Q: What does PBEsol ΔSCF on r2SCAN+rVV10 geometries give for a surface Ti atom (bonded to 5 N, and to C of the adsorbate; 0.1 Å above the adsorbate-free surface's top heavy atom) beside the adsorbed product of the step ZnEt2 → ZnEt* + Et* on bare TiN(100) (coverage 0.86 per nm²) (remark: its lab check passed, but had no case like this; its calibration, in a metal, may not carry over; the product may have lower forms)?
A: The binding energy of the Ti 2p3/2 photoemission line (zero at the Fermi level, calibrated using one measured line) is 454.98 eV.

Q: What does r2SCAN ΔSCF on r2SCAN+rVV10 geometries give for a surface Ti atom (bonded to H and 8 Si; level with the adsorbate-free surface's top heavy atom) beside intact adsorbed SiH3Cl on clean (001) face of TiSi2 in the C54 structure (coverage 0.64 per nm²) (remark: its lab check passed, but had no case like this; the thin slab distorts; the surface is metastable, as it has a lower form; its calibration, in a metal, may not carry over; at best metastable, as a reacted form is lower)?
A: The binding energy of the Ti 2p3/2 photoemission line (zero at the Fermi level, calibrated using one measured line) is 453.94 eV.

Task: estimate the HSE06 ΔSCF on r2SCAN+rVV10 geometries result for a surface Ti atom (bonded to 4 O, and to 2 F of the adsorbate; 0.8 Å below the adsorbate-free surface's top heavy atom) beside reacted NF3 (split into NO (with O from the slab, with no bond to the surface) and 3 × F (on Ti)) on bare (101) surface of anatase TiO2 (coverage 0.86 per nm²) (remark: its lab check passed, but had no case like this; its calibration, in a metal, may not carry over; other products may be lower; less sure for a transition metal in a compound).
Answer: Ti 2p3/2 binding energy (referenced to the vacuum level of the adsorbate-free surface, calibrated to one measured line) 464.18 eV